Computed values

m-hafnium oxide, pair made of aluminum incorporated on the hafnium sublattice and nitrogen incorporated on the oxygen sublattice (AlHf–NO), charge +1, spin 1/2, on the O site with 3 Hf at a mean 2.08 Å, about C1 symmetry, nucleus: N with 1 O at 1.37 Å, 1 Al at 1.88 Å and 1 Hf at 2.14 Å, part of the defect and with the most spin
functional: HSE06
remark: this charge is never the stable one
net p-electron spin within the atom's projector augmented-wave sphere: 0.522 electrons

unsupported 4-cation-layer (001) slab cleaved from ferroelectric o-ZrO$_2$ (Pca21), polar axis c, with 2 × (O replaced by 2 F) on each face per 27 Å² cell, faces named by its polarization as cut
functional: r2SCAN+rVV10
remark: not checked against measurements; the film left that phase as it relaxed, and what it became depends on the search; the k-mesh can miss a band edge
IE (positive polar face): 7.93 eV
ionization energy of the negative polar surface: 7.93 eV
E$_{ea}$ (positively polarised face): 3.39 eV
EA (negative polar face): 3.38 eV
calculated E$_g$ (counting any surface states): 4.55 eV

α-cristobalite SiO2(101) with 4.9 single silanols per nm², reaction O-SiMe3* + H2O2 → O-SiMe2(OMe)* + H2O (oxidant's insertion; following O-H* + SiMe3(NMe2) → O-SiMe3* + HNMe2; the grafted Si is bonded to one O of the surface), 1.63 nm² cell
functional: transition-state theory on rev-vdW-DF2//r2SCAN+rVV10
remark: not checked against measurements
base-10 logarithm of the rate constant (s⁻¹) at 300 °C, with the adsorbed state as the initial state: 1.8
base-10 logarithm of the rate constant (s⁻¹) at 400 °C, with the adsorbed state as the initial state: 3.2

amorphous-phase InGaZnO$_4$, O atom (bonded to 1 In, 1 Ga and 2 Zn at 1.87 to 2.12 Å), defect-free, quenched sample 6
functional: r2SCAN with semicore states
remark: such values missed their lab check; a learned potential made the glass
C_Q (e²qQ/h) of ¹⁷O: 3.51 MHz

W (110), bare, Mo(CO)6 adsorbed on a full inhibitor layer of methanesulfonic acid (bound by MeSO3H → CH3SO3* + ½ H2; 6.1 per nm²), less one molecule per cell,, 1.48 nm² cell
functional: r2SCAN+rVV10
remark: not checked against measurements; the reference layer relaxed to a lower form
molecular adsorption energy (negative if bound): -0.41 eV

tetragonal (P42/nmc) HfO2 with Al on 6.25% of the cation sites and Nb on 6.25% of the cation sites, clamped to the polar phase's (001) plane at 0% biaxial strain, in its own lowest orientation, one quasi-random Hf28Al2Nb2O64 cell
functional: PBEsol
remark: not checked against measurements; the tetragonal cell is distorted, and is tetragonal only on average
shortest lattice parameter of the pseudocubic cell: 4.980 Å
intermediate-length cell edge in the pseudocubic setting: 5.085 Å
maximum pseudocubic lattice parameter: 5.230 Å

amorphous In-Ga oxide (In:Ga = 3:1), O atom (bonded to 3 In and 1 Ga at 1.87 to 2.32 Å), defect-free, quenched sample 4
functional: r2SCAN
remark: such values missed their lab check; a learned potential made the glass
C_Q (e²qQ/h) of ¹⁷O: 2.14 MHz
EFG tensor asymmetry: 0.26

Rh + I system (two neutral atoms in free space), lowest electronic state found, classical scattering by the repulsive part of the potential, Rh striking I at rest, by laboratory energy
functional: scalar-relativistic r2SCAN
remark: not checked against measurements
nuclear stopping cross section at 181 eV: 479 eV Å²
nuclear stopping cross section at 543 eV: 946 eV Å²
nuclear stopping cross section at 1811 eV: 1770 eV Å²
nuclear stopping cross section at 5433 eV: 2890 eV Å²